[the RPA on the volume (on r2SCAN's orbitals)] HfOS [P213]: volume by the RPA = 15.06 Å³ per atom
[r2SCAN+rVV10] FeY2S5 [Pnnm]: largest atomic moment = 3.50 μB, magnetisation = 0.00 T, lead of parallel spins over the best other order = -168 meV per magnetic atom
[r²SCAN] CoMnGe [P63mc]: shear modulus = 60 GPa, Young's modulus = 157 GPa
[r2SCAN+rVV10] PtAg3SbTe4 [P21/c]: energy of formation = -0.17 eV/atom